First-principles data

With SCAN+rVV10, we obtain for a neutral Sb self-interstitial (Sb$_{i}$) in Ga$_{5}$Al$_{2}$As$_{6}$Sb (R3m, No. 160) (42-atom supercell) (remark: doubtful: the moment doesn't fit the electron count, so bands are partly filled on this k-mesh) a total spin magnetic moment of the cell of 0.561 μ_B and a largest single-site spin moment (m$_{max}$) of 0.112 μ_B.
With DFT (PBEsol), we obtain for Y substituting for Sr in RaSrBr4 (R-3m) (1 in 4) (remark: doubtful: the moment doesn't fit the electron count, so bands are partly filled on this k-mesh) a total spin magnetic moment of the cell of 0.794 μ_B and a largest single-site spin moment (m$_{max}$) of 0.470 μ_B.
With DFT (PBEsol), we obtain for a neutral vanadium vacancy defect (Va$_{V}$) (next to 6 O) in MgV$_{3}$O$_{4}$F$_{4}$ (Pm, No. 6) (24-atom supercell) a total spin magnetic moment of the cell of 4.998 μ_B and a largest single-site spin moment (m$_{max}$) of 1.424 μ_B.
Calculations on a neutral P vacancy (site 2 of 3) in Ga7P3As2Sb2 (Cm) (42-atom cell) with hybrid DFT (HSE06) (remark: doubtful: the moment doesn't fit the electron count, so bands are partly filled on this k-mesh) yield a total spin magnetic moment of the cell of 1.5 μ_B and a largest single-site spin moment (m$_{max}$) of 0.082 μ_B.
With optB88-vdW, we obtain for an Ir-for-Ta substitution (IrTa) in KTaO$_{3}$ (Pm$\bar{3}$m, No. 221) (substituted fraction x = 1/7) a total spin magnetic moment of the cell of 2 μ_B and a largest single-site spin moment (m$_{max}$) of 0.943 μ_B.
With DFT (PBEsol), we obtain for a neutral F self-interstitial (F$_{i}$) in ScInCrF$_{6}$ (C2, No. 5) (27-atom supercell) a total spin magnetic moment of the cell of 11 μ_B and a largest single-site spin moment (m$_{max}$) of 3.183 μ_B.
Calculations on a Te-for-Cu substitution (TeCu) in chalcopyrite CuAlSe$_{2}$ (I$\bar{4}$2d, No. 122) (substituted fraction x = 1/8) with DFT (PBEsol) (remark: doubtful) yield a total spin magnetic moment of the cell of 0.330 μ_B and a largest single-site spin moment (m$_{max}$) of 0.073 μ_B.
Calculations on a Mg-for-Ni substitution (MgNi) in rhombohedral La$_{2}$MnNiO$_{6}$ (substituted fraction x = 1/4) with DFT (r2SCAN) yield a total spin magnetic moment of the cell of 18 μ_B and a largest single-site spin moment (m$_{max}$) of 2.770 μ_B.
Calculations on a Mn-for-Ni substitution (MnNi) in ZrNiInSe$_{3}$ (Cmcm, No. 63) (substituted fraction x = 1/6) with hybrid DFT (HSE06) (remark: doubtful: the run may have ended in a false, metastable or unconverged electronic or spin state) yield a total spin magnetic moment of the cell of 9 μ_B.
Calculations on an Al-for-Si substitution (AlSi) in BaSi$_{2}$TeO$_{8}$ (C2/m, No. 12) (substituted fraction x = 1/6) with DFT (r2SCAN) yield a total spin magnetic moment of the cell of 1 μ_B and a largest single-site spin moment (m$_{max}$) of 0.753 μ_B.
Calculations on a neutral Nb vacancy defect (VNb) in Ba$_{2}$FeNbO$_{6}$ (Fm$\bar{3}$m, No. 225) (40-atom supercell) with LAK (remark: not the ground state) yield a total spin magnetic moment of the cell of 15 μ_B and a largest single-site spin moment (m$_{max}$) of 3.917 μ_B.
With DFT (PBEsol), we obtain for a Fe-for-In substitution (FeIn) (next to 4 As) in In$_{6}$As$_{5}$Sb (C2, No. 5) (substituted fraction x = 1/24) (remark: doubtful: the moment doesn't fit the electron count, so bands are partly filled on this k-mesh) a total spin magnetic moment of the cell of 4.496 μ_B and a largest single-site spin moment (m$_{max}$) of 3.178 μ_B.
Calculations on the neutral Cu interstitial (Cu$_{i}$) in MoBr$_{3}$ (Pmmn, No. 59) (32-atom supercell) with rVV10 (remark: doubtful) yield a total spin magnetic moment of the cell of 0.001 μ_B and a largest single-site spin moment (m$_{max}$) of 1.798 μ_B.
With rVV10, we obtain for the neutral H interstitial (H$_{i}$) in MnGeCl$_{4}$ (C2/m, No. 12) (36-atom supercell) a total spin magnetic moment of the cell of 29 μ_B and a largest single-site spin moment (m$_{max}$) of 4.396 μ_B.
With DFT (PBEsol), we obtain for a neutral Fe vacancy defect (VFe) in Ra$_{2}$FeTaO$_{6}$ (Fm$\bar{3}$m, No. 225) (40-atom supercell) (remark: not the ground state; doubtful: the moment doesn't fit the electron count, so bands are partly filled on this k-mesh) a total spin magnetic moment of the cell of 11.78 μ_B and a largest single-site spin moment (m$_{max}$) of 3.154 μ_B.
Calculations on a N-for-O substitution (NO) (site 3 of 4) in Mg$_{5}$ZnO$_{6}$ (Pmmm, No. 47) (substituted fraction x = 1/24) with DFT (r2SCAN) yield a total spin magnetic moment of the cell of 1 μ_B and a largest single-site spin moment (m$_{max}$) of 0.371 μ_B.
With DFT (PBEsol), we obtain for Te substituting for I in Sr2OI2 (Ibam) (1 in 12) a total spin magnetic moment of the cell of 1 μ_B and a largest single-site spin moment (m$_{max}$) of 0.521 μ_B.
With HLE17, we obtain for a neutral Zr vacancy defect (VZr) in ZrSHCl (R3m, No. 160) (28-atom supercell) a total spin magnetic moment of the cell of 2 μ_B and a largest single-site spin moment (m$_{max}$) of 0.251 μ_B.
Calculations on a Sn-for-Ni substitution (SnNi) in NiTa$_{2}$O$_{6}$ (P4$_{2}$/mnm, No. 136) (substituted fraction x = 1/4) with r²SCAN+rVV10 (remark: doubtful: the moment doesn't fit the electron count, so bands are partly filled on this k-mesh) yield a total spin magnetic moment of the cell of 4.341 μ_B and a largest single-site spin moment (m$_{max}$) of 1.544 μ_B.
With WC, we obtain for Mg substituting for Si in ZrSiO4 (I41/amd) (1 in 6) a total spin magnetic moment of the cell of 2 μ_B and a largest single-site spin moment (m$_{max}$) of 0.285 μ_B.
With vdW-DF-cx, we obtain for a F-for-O substitution (FO) (6-fold site) in tetragonal SrTiO$_{3}$ (I4/mcm, No. 140) (substituted fraction x = 1/24) (remark: doubtful) a total spin magnetic moment of the cell of 0.333 μ_B and a largest single-site spin moment (m$_{max}$) of 0.053 μ_B.
Calculations on a Co-for-Ga substitution (CoGa) in Mg$_{2}$GaSbN$_{4}$ (Pmn2$_{1}$, No. 31) (substituted fraction x = 1/4) with PBEsol+SOC yield a total spin magnetic moment of the cell of 3.993 μ_B, a largest single-site spin moment (m$_{max}$) of 2.595 μ_B and a maximum absolute local orbital moment of 0.109 μ_B.
With DFT (PBEsol), we obtain for a neutral Cl self-interstitial (Cl$_{i}$) in Rb$_{2}$PdF$_{2}$Cl$_{2}$ (Pmm2, No. 25) (28-atom supercell) a total spin magnetic moment of the cell of 1 μ_B and a largest single-site spin moment (m$_{max}$) of 0.278 μ_B.
With DFT (r2SCAN), we obtain for a Cd-for-Sb substitution (CdSb) in trigonal Cs$_{3}$Sb$_{2}$Cl$_{9}$ (P$\bar{3}$m1, No. 164) (x_Cd = 25%) (remark: doubtful) a total spin magnetic moment of the cell of 0.334 μ_B and a largest single-site spin moment (m$_{max}$) of 0.037 μ_B.
Calculations on S substituting for I (2-fold site) in KYIn2I6 (R3) (1 in 18) with DFT (PBEsol) yield a total spin magnetic moment of the cell of 0.997 μ_B and a largest single-site spin moment (m$_{max}$) of 0.215 μ_B.
With r²SCAN+rVV10, we obtain for a K-for-Sr substitution (KSr) in SrPdF$_{4}$ (I4/mcm, No. 140) (substituted fraction x = 1/4) a total spin magnetic moment of the cell of 1 μ_B and a largest single-site spin moment (m$_{max}$) of 0.195 μ_B.
With rVV10, we obtain for a Ta-for-Ga substitution (TaGa) (site 2 of 2) in γ-GaSe (substituted fraction x = 1/14) a total spin magnetic moment of the cell of 2 μ_B and a largest single-site spin moment (m$_{max}$) of 0.930 μ_B.
Calculations on a neutral U vacancy in Ba2CaUO6 (P21/c) (40-atom cell) with PBEsol+SOC yield a total spin magnetic moment of the cell of 5.96 μ_B, a largest single-site spin moment (m$_{max}$) of 0.794 μ_B and a maximum absolute local orbital moment of 0.004 μ_B.
With DFT (r2SCAN), we obtain for Mo substituting for Al (next to 3 C) in Al6C3N2 (R-3m) (1 in 18) (remark: doubtful: the moment doesn't fit the electron count, so bands are partly filled on this k-mesh) a total spin magnetic moment of the cell of 1.96 μ_B and a largest single-site spin moment (m$_{max}$) of 1.251 μ_B.
Calculations on a neutral Pt vacancy in SrCaPt (F-43m) (48-atom cell) with DFT (PBEsol) (remark: doubtful: the moment doesn't fit the electron count, so bands are partly filled on this k-mesh) yield a total spin magnetic moment of the cell of 1.248 μ_B and a largest single-site spin moment (m$_{max}$) of 0.033 μ_B.
Calculations on an As-for-S substitution (AsS) in Li$_{6}$S$_{2}$Se (C2/m, No. 12) (substituted fraction x = 1/8) with WC yield a total spin magnetic moment of the cell of 1 μ_B and a largest single-site spin moment (m$_{max}$) of 0.438 μ_B.
Calculations on a Pd-for-Ga substitution (PdGa) in zinc-blende GaP (substituted fraction x = 1/27) with rVV10 (remark: doubtful) yield a total spin magnetic moment of the cell of 0.244 μ_B and a largest single-site spin moment (m$_{max}$) of 0.061 μ_B.